* C34H20F4O2 (P-1), pressure: 6 GPa: r2SCAN+D3(BJ) (remark: doubtful) hole effective mass (harmonic mean over directions) 1.381 m₀
* FePdS2 (P-6m2), [0001] axis strained uniaxially by -2%: PBEsol (remark: doubtful) magnetic moment 0.20 Bohr magnetons per atom
* MnPdPtO6 (P-31c), spins antiparallel between neighbouring (0001) planes: r2SCAN+rVV10 cell volume per atom 11.0 A^3/atom
* Zn8SeS3Te4 (C2): PET-OMat-S (machine-learned potential) cell volume per atom 25.0 A^3/atom